amorphous Al2O3 with 7.2 OH per nm², reaction [C4H10O3Si]H* + MoCl5 → [C4H10O3Si]MoCl4* + HCl at a full inhibitor layer of butyltrihydroxysilane (bound by Si(nBu)(OH)3 + OH* → SiC4H11O3* + H2O; 3.6 per nm²), less one molecule per cell,, 1.11 nm² cell, gas at 10 Pa / transition-state theory on rev-vdW-DF2//r2SCAN+rVV10 (remark: not checked against measurements; one patch of a glass that a learned potential made; the reference layer relaxed to a lower form; the slab has a lower form; with estimated vibrations) / base-10 logarithm of the per-site net rate in s⁻¹ at 250 °C, assuming no competing reactions 2.2 / base-10 logarithm of the per-site net rate in s⁻¹ at 400 °C, assuming no competing reactions 1.7 / base-10 logarithm of the per-site net rate in s⁻¹ at 550 °C, assuming no competing reactions 1.4
the reaction SiI2OC(CH3)(CHC(CH3)(O))* → SiIOC(CH3)(CHC(CH3)(O))* + I* on Si-terminated IrSi(011) (axes b < a < c) / harmonic transition-state theory on r2SCAN+rVV10//rev-vdW-DF2 (remark: the same calculation in rev-vdW-DF2 missed its lab check on barriers) / log10 of the rate constant of the forward reaction in s⁻¹ at 200 °C 10.7 / log10 of the rate constant of the forward reaction in s⁻¹ at 300 °C 11.1 / log10 of the rate constant of the forward reaction in s⁻¹ at 400 °C 11.4 / base-10 logarithm of the per-site reverse rate constant in s⁻¹ at 300 °C and unit coverages 3.5